First-principles data

1. Y$_{2}$MgGeO$_{6}$ [R-3]: r2SCAN calculated band gap 5.8 eV
2. SnHf$_{4}$S$_{10}$ [C2/m], ultrathin sheet, 2 ML: optB88-vdW calculated band gap 1.0 eV